- RbBeP (P4/nmm): r2SCAN+rVV10 theoretical density 3.31 g cm⁻³, energy relative to the most stable decomposition products 133 meV atom⁻¹, cohesive energy 3.21 eV/atom
- MnMoB2 (I41md, no. 109), spin polarisation off: r²SCAN modulus of elasticity in shear 137 GPa, E-modulus 359 GPa
- monoclinic niobium(IV) telluride (C2/m, monoclinic): r2SCAN+rVV10 net magnetic moment μ 0.0 μB/atom
- Ru<sub>2</sub>P<sub>2</sub>O<sub>7</sub> (P-31m, trigonal): r²SCAN theoretical density 4.55 g cm⁻³, energy relative to the most stable decomposition products 286 meV atom⁻¹, cohesive energy 5.04 eV/atom
- SrSn<sub>2</sub>As<sub>2</sub> (R-3m, rhombohedral): r²SCAN net magnetic moment μ 0.0 μB/atom
- ThB6 (Pm-3m): r²SCAN incompressibility 204 GPa
- MnTiO4 (C2/m): r2SCAN+U volume per atom 12 Å³/atom
- LiSrCl<sub>3</sub> (P6<sub>3</sub>/m, hexagonal): r2SCAN+rVV10 heat of formation -2.5 eV/atom
- BaGeTeO<sub>6</sub> (P-6c2, hexagonal): r2SCAN+rVV10 net magnetic moment μ 0.0 μB/atom
- Cs4Cu3(SeO3)4 (P-1): r2SCAN+rVV10 (remark: the magnetic order is undecided) largest local moment 0.62 μB, μ<sub>0M</sub> 0.02 T, FM stabilisation energy against the most favourable competing order 0.0 meV per magnetic atom
- ReIrSi<sub>3</sub> (Pcca, orthorhombic): r²SCAN heat of formation -0.5 eV/atom
- U2CAs (R-3m): r²SCAN net magnetic moment μ 0.0 μB/atom
- VCrNiAl<sub>7</sub> (I4/mmm, tetragonal): r²SCAN modulus of elasticity in shear 97 GPa, E-modulus 230 GPa
- Sr<sub>2</sub>Mn<sub>2</sub>FeCuP<sub>4</sub> (Pccm, orthorhombic): r²SCAN volume per atom 19 Å³/atom
- LiTaNi2Sb2 (R3m): r²SCAN heat of formation -0.5 eV/atom
- Ba<sub>3</sub>Fe<sub>4</sub>O<sub>9</sub> (Cm, monoclinic): r2SCAN+U theoretical electronic band gap 3.2 eV
- PtCuGa (Imm2, orthorhombic): r²SCAN incompressibility 182 GPa
- BaAg2PbS4 (I222): r²SCAN heat of formation -0.8 eV/atom
- Zr<sub>2</sub>ZnGa<sub>2</sub> (Fdd2, orthorhombic): r²SCAN heat of formation -0.6 eV/atom
- rocksalt indium(II) telluride: r2SCAN+rVV10 theoretical density 6.79 g cm⁻³, cohesive energy 2.97 eV/atom, electronic density of states at the Fermi level N(E<sub>F</sub>) 0.445 per eV per atom [measured: InTe (tetragonal, I4/mcm): density = 6.29 g/cm³]
- LuMgRhSn (F-43m): r²SCAN theoretical density 9.36 g cm⁻³, energy relative to the most stable decomposition products 133 meV atom⁻¹, cohesive energy 4.26 eV/atom
- cubic monostrontium ruthenate (Pm-3m, cubic), j: 0.3, double counting: following, kelvin: 600: PBEsol+DMFT at 600 K with J = 0.3 eV magnetic-ion contribution to the states at the poorer edge of the DMFT gap (0 if there is no gap or a wide band sets it) 0.0 %
- TbIrGe (Pnma, orthorhombic): GGA-PBE theoretical density 12.30 g cm⁻³, energy relative to the most stable decomposition products -28 meV atom⁻¹, electronic density of states at the Fermi level N(E<sub>F</sub>) 0.39 per eV per atom
- SnP2Se2S4 (P1): rev-vdW-DF2 heat of formation -0.2 eV/atom
- YAuSb (F-43m, cubic): r²SCAN net magnetic moment μ 0.0 μB/atom
- HfZrBe2B2 (Pmmm): r²SCAN heat of formation -0.6 eV/atom
- zircon-type yttrium(III) phosphate: r²SCAN theoretical density 4.25 g cm⁻³, energy relative to the most stable decomposition products -193 meV atom⁻¹, cohesive energy 6.43 eV/atom [measured: density = 4.27 g/cm³ (xenotime)]
- LiTcAs (P4/nmm, tetragonal): r²SCAN (remark: the magnetic order is undecided) largest local moment 0.75 μB, μ<sub>0M</sub> 0.00 T, magnitude of the spin polarization at the Fermi level 0.0 %, FM stabilisation energy against the most favourable competing order -1 meV per magnetic atom
- NaTlS<sub>2</sub> (I-42d, tetragonal): r²SCAN volume per atom 28 Å³/atom
- CsCrF<sub>3</sub> (P3<sub>1</sub>21, trigonal): r2SCAN+U largest local moment 3.09 μB
- ThCr2Si2-type LaNi<sub>2</sub>As<sub>2</sub>: GGA-PBE volume per atom 18 Å³/atom
- Tc<sub>2</sub>Al<sub>5</sub> (C2/m, monoclinic): r²SCAN heat of formation -0.5 eV/atom